DFT results

formula; case; functional; remark; infrared intensity per cell for polarization perpendicular to the surface [km/mol]
AlN(10-10) slab with a single H adsorbed on every top-layer N and a single NH2 on every top-layer Al; "band of the bend of NH bonded to Al and Hf (mixed with the rock of NH2 bonded to Al; the lower in wavenumber of 2 such; one mode per cell) at the reacting site after the step N-H* + Hf(NMe2)4 → N-Hf(NMe2)3* + HNMe2, 0.9 nm² cell"; GGA-PBEsol; "not checked against measurements; the product may have lower forms"; 1.9
low-cristobalite SiO2(101) (single-silanol coverage: 4.9 nm⁻²); "band of the skeletal bend at C bonded to three C and N (mixed with the skeletal bend at Mo bonded to three N and O; rock of CH3 bonded to C; one mode per cell) at the reacting site after the step O-H* + Mo(NtBu)2(NMe2)2 → O-Mo(NtBu)2(NMe2)* + HNMe2, 1.6 nm² cell"; r2SCAN+rVV10; "not checked against measurements; the product may have lower forms"; 0.6